Simulation summary

LiCd2GaSe4 (I-42m) by TASK -> directionally averaged hole effective mass (harmonic mean) 0.482 m0
cubic pyrochlore Ca2Ta2O7, uniaxial strain ∥ [110]: +1% by MVS -> directionally averaged hole effective mass (harmonic mean) 1.718 m0